ordered Ta₀.₅Nb₀.₅Co₂ [P6̄m2, #187] by HSE12s (remark: doubtful: it includes the strain energy of another functional's geometry) => relative energy vs. P63mc ordering 0.239 meV/atom
GaAl₂Sb₃ [P3m1, #156], P3m1-type order, 33% pairs of dissimilar atoms by LDA (remark: doubtful: it includes the strain energy of another functional's geometry) => relative energy vs. P63mc ordering -0.180 meV/atom
SrCaNI [P6̄m2, #187], P3m1-type order, 0% pairs of dissimilar atoms by PBEsol => relative energy vs. P63mc ordering 0.876 meV/atom